Computed values

We ran r2SCAN with semicore states on a Ga atom (bonded to 4 O at 1.83 to 1.86 Å) in amorphous phase of InGaZnO4 (270 K/ps quench) (defect-free, quenched sample 3) (remark: such values missed their lab check; a learned potential made the glass) and found that its quadrupole interaction constant C_Q of the ⁷¹Ga nucleus is 10.0 MHz.

We ran HSE06 on r2SCAN+rVV10 geometries on layered hexagonal (held flat) AlN with Y on 16.7% of the cation sites (clamped to the wurtzite phase's (0001) plane at +1% biaxial strain, one quasi-random Al40Y8N48 cell) (remark: not checked against measurements) and found that its ΔE relative to the wurtzite film is 328.8 meV per formula unit.

We ran RPBE + transition-state theory with r2SCAN vibrations on VSi2 [P6222] (stoichiometric crystal) (remark: the same calculation in r2SCAN missed its lab check on diffusion in compounds; leaves out a mechanism that could be faster; a lower path may exist) and found that its activation energy for net-transport (non-tracer) diffusion of whole formula units along the c axis at 300 °C is 6.44 eV, its lg(D∥c/(cm²/s)) for net, non-tracer transport of complete formula units, T = 100 °C is -84.7, its lg(D∥c/(cm²/s)) for net, non-tracer transport of complete formula units, T = 300 °C is -54.4 and its lg(D∥c/(cm²/s)) for net, non-tracer transport of complete formula units, T = 400 °C is -46.0.

We ran HSE06-D3(BJ)//r2SCAN+rVV10 with a CCSD(T) cluster correction on the etch step (*Si)SiH(OH)2 + HCl(g) → *SiH + SiHCl(OH)2(g) (HCl breaking the last Si-Si back bond) on Si(111) with a single hydrogen atom chemisorbed on each first-layer silicon atom (1.15 nm² cell) (remark: not checked against measurements) and found that its ΔE_ads prior to reaction (< 0 when bound) is -0.27 eV, its relative energy of the separated products (separated reactants = 0) is -0.79 eV, its energy of reaction from infinitely separated reactants to surface-bound products prior to desorption is -1.08 eV and its energy required to desorb the volatile reaction product is 0.28 eV.

We ran B2GP-PLYP-D3(BJ)//ωB97X-D3(BJ) on the gas-phase dissociative electron attachment e⁻ + SnCl2Br2 → SnCl2Br⁻ + Br (remark: not checked against measurements) and found that its minimum energy thermochemically required for the reaction at 0 K is -1.12 eV.

When an intermediate in the gas-phase exchange of ligands between ScCl3 and BH3 to give ScHCl2 and BH2Cl (singlet, with both the old and the new bonds) is calculated with r2SCAN-D4//ωB97X-D3(BJ) (remark: not checked against measurements), the enthalpy change from the free reactants at 298 K is -123.8 kJ mol⁻¹.

When ReTi [Pm-3m, no. 221] ((001) top surface, current along [100], single crystal with fully diffuse surfaces) is calculated with r2SCAN + a Boltzmann size-effect model (remark: not checked against measurements; its bulk resistivity comes from a calculation that missed its lab check), the film resistivity ρ at t = 5 nm, T = 295 K is 12.9 micro-ohm cm, the film resistivity ρ at t = 10 nm, T = 295 K is 9.72 micro-ohm cm and the film resistivity ρ at t = 20 nm, T = 295 K is 8.06 micro-ohm cm.

When gaseous Mo(NtBu)H2⁻ (quartet, anion of: (tert-butylimido)dihydridomolybdenum) is calculated with ωB97X-D3(BJ), the zero-point energy correction is 3.687 eV.

We ran ωB97M-V/SMD//B3LYP-D4 on the first transition state in the aqueous cleavage of the Si-N bond of Si(CH3)3-NHSiH3 (a cluster model of SiCN) by OH⁻ (3 further explicit waters, etchant at 1 mol/L, associative path; at this point: Si-O forms) and found that its WBI(Si–N_leaving) is 0.59, its charge of the central Si in Knizia's intrinsic atomic orbital scheme is 1.46 e, its leaving-nitrogen IAO charge is -1.15 e and its Si-O Wiberg bond order (forming bond) is 0.25.

We ran DD-r2SCAN on a cobalt-on-silicon substitution (Co_Si) in 4H-silicon carbide (on the hexagonal site of Si, net spin 4 μB at charge -1 and 3 μB at charge -2) (remark: the spin is unsure) and found that its transition level ε(-/2-) measured from the VBM is 2.03 eV and its transition level ε(-/2-) measured down from the CBM is 1.48 eV.

When the reaction RuCl* → Ru* + Cl* on Al-terminated RuAl(100) precovered with 5.6 CH3 per nm² (1.07 nm² cell) is calculated with optB88-vdW//rev-vdW-DF2 (remark: this method puts whole depositions too far uphill), the surface reaction energy ΔE, each adsorbate in its own cell is -0.22 eV.

We ran ωB97M-V//ωB97X-D3(BJ) on the reaction MoF3Cl(g) → MoF3(g) + Cl(g) (remark: not checked against measurements) and found that its bond cleavage energy at 0 K is 3.26 eV.

When BePd3 [Cmcm, no. 63] (r2SCAN structure, axes a < c < b) is calculated with HSE06 + Boltzmann transport with a constant mean free path (remark: the same calculation in r2SCAN missed its lab check), the 295 K Hall concentration (unsigned, from the mean Hall coefficient) is 3.68 ×10²² cm⁻³ and the μH/λ at 295 K (mean free path λ in nm) is 1.42 cm²/(V s).

When an O atom (neighbours Zn at 1.94 Å (which has 4 O), Ga at 2.06 Å (5 O), Zn at 2.12 Å (5 O), In at 2.30 Å (5 O); 3.25 Å from the defect) at an O vacancy (charge 0; the missing O was bonded to 3 In and 1 Zn; nearest metals In at 1.8 Å, Zn at 1.8 Å, In at 2.5 Å, In at 3.1 Å and Zn at 3.6 Å) in amorphous In-Ga-Zn-O (In:Ga:Zn = 4:2:3) is calculated with r²SCAN (remark: such values missed their lab check; a learned potential made the glass), the NQCC C_Q for ¹⁷O is -2.29 MHz and the quadrupolar asymmetry parameter ηQ is 0.38.

When a single gas-phase pair of neutral S and Cr atoms (lowest electronic state found, classical scattering by the repulsive part of the potential, Cr striking S at rest, by laboratory energy) is calculated with scalar-relativistic r2SCAN (remark: not checked against measurements), the nuclear stopping cross section at 262 eV is 379 eV Å², the nuclear stopping cross section at 787 eV is 684 eV Å², the nuclear stopping cross section at 2622 eV is 1110 eV Å² and the nuclear stopping cross section at 7866 eV is 1500 eV Å².

We ran r²SCAN on t-HfO2:Gd (P42/nmc) with 6.25% Gd on the cation sublattice and 1.56% charge-compensating V_O on the O sublattice (clamped to the polar phase's (111) plane at -3% biaxial strain, in its own lowest orientation, one quasi-random Hf30Gd2O63 cell) (remark: the same calculation in r2SCAN+rVV10 missed its lab check; the tetragonal cell is distorted, and is tetragonal only on average) and found that its mean strain-clamped static permittivity, electronic plus ionic is 22.5, its out-of-plane static permittivity at fixed strain, fourfold axis about 55° from the film normal is 22.3, its lowest principal low-frequency permittivity at constant strain, electronic plus ionic is 16.4, its intermediate principal value of the clamped static dielectric tensor is 24.7 and its maximum principal value of the clamped static dielectric tensor (constant strain) is 26.5.

We ran r2SCAN+rVV10//rev-vdW-DF2 on the reaction CH3C(O)CHC(CH2)O* + O* → CH2C(O)CHC(CH2)O* + OH* on Co(0001) (remark: not checked against measurements) and found that its surface reaction energy ΔE, each adsorbate in its own cell is -0.16 eV.

We ran rev-vdW-DF2//r2SCAN+rVV10 on the reaction Ta(NMe2)5 → C10H29N5Ta* + H* (by C-H scission; Ta(NMe2)5 = pentakis(dimethylamido)tantalum) at a full inhibitor layer of aniline (bound by aniline → C6H6N* + ½ H2; 1.9 per nm²) on clean (0001) surface of ruthenium (1.57 nm² cell) (remark: not checked against measurements; a product has no bond to the surface, and might desorb) and found that its ΔE, separated reactants → adsorbed products is -0.31 eV.

We ran LAK on r2SCAN geometries on a Zn atom (neighbours O at 1.93, 1.97 and 1.99 Å; H at 1.80 Å; nearest metal Zn at 2.98 Å; 1.8 Å from the defect) at an O vacancy holding two H (charge +1; as two H on metals; the missing O was bonded to 2 Ga and 1 Zn; nearest metals Ga at 2.0 Å, Zn at 2.0 Å, Ga at 2.4 Å, Zn at 3.1 Å and Ga at 3.2 Å) in amorphous GaZnO_x (Ga/Zn = 1/1) (remark: a learned potential made the glass; the structure isn't a minimum in HSE06; the isotropic part lacks core polarization; this form is never the stable one in HSE06) and found that its ⁶⁷Zn Fermi contact coupling constant is 114 MHz, its principal ⁶⁷Zn hyperfine coupling constant of smallest magnitude is 104 MHz, its intermediate-magnitude principal value of the ⁶⁷Zn hyperfine tensor is 108 MHz and its largest-magnitude principal value of the ⁶⁷Zn hyperfine tensor is 130 MHz.

When the oxygen self-interstitial (O_i) in quartz (silicon dioxide) [P3_221, no. 154] (charge -2, atom: Si with 5 O at 1.67 to 1.76 Å and 1 Si at 2.58 Å, 1.7 Å from the defect) is calculated with PBEsol ΔSCF on r2SCAN geometries (remark: such values missed their lab check; the frozen core may make Si's shifts 10 to 20% too large), the Si 2p XPS chemical shift relative to the defect-free host is -3.01 eV.

We ran harmonic transition-state theory on optB88-vdW//rev-vdW-DF2 on CH2N(a) → HCN(a) + H(a) on the Si-terminated (110) face of Mo3Si (remark: the same calculation in rev-vdW-DF2 missed its lab check on barriers) and found that its lg(k_fwd/s⁻¹) at 200 °C is 1.4, its lg(k_fwd/s⁻¹) at 300 °C is 3.5, its lg(k_fwd/s⁻¹) at 400 °C is 4.9 and its log10 of the backward rate constant in site⁻¹ s⁻¹ at 300 °C and unit coverages is 8.9.

We ran PBEsol (partly with r2SCAN force constants) + T-matrix and Boltzmann transport on H on N's site in wurtzite GaN [P63mc] (neutral, H relaxed off the site, like an interstitial beside a vacancy, 1e20 defects/cm³, averaged over directions) (remark: the same calculation in r2SCAN missed its lab check; from a small supercell, whose images affect the defect strongly) and found that its lattice contribution to thermal conductivity at 300 K including boundary scattering with Lb = 20 nm is 15.5 W m⁻¹ K⁻¹, its lattice contribution to thermal conductivity at 300 K including boundary scattering with Lb = 100 nm is 30.7 W m⁻¹ K⁻¹ and its lattice contribution to thermal conductivity at 300 K including boundary scattering with Lb = 1000 nm is 47.8 W m⁻¹ K⁻¹.

We ran PBE0-D3(BJ)/SMD//B3LYP-D4 on the cleavage of the Si–Sn bond by HF in water for the Si(OH)3-SnH3 cluster model of SiGeSn (3 further explicit waters, etchant at 1 mol/L, associative path) (remark: this method missed its lab check) and found that its Δ‡G at 25 °C (greatest increase from the reactants or any preceding local minimum) is 55.1 kJ mol⁻¹ and its base-10 logarithm of the per-bond Eyring rate in s⁻¹ at 25 °C and an etchant concentration of 1 mol L⁻¹ is 3.1.

We ran transition-state theory on PBEsol with r2SCAN+rVV10's prefactor on an isolated Al adatom at the A step of stepped Cu(111) (square microfacet) (remark: the same calculation in r2SCAN+rVV10 missed its lab check on barriers; the prefactor is assumed, and may be tenfold off; only a scale, as the barrier is under 3 kT) and found that its step-edge exchange rate per path for adatom descent at 400 °C is 1.8e+11 s⁻¹.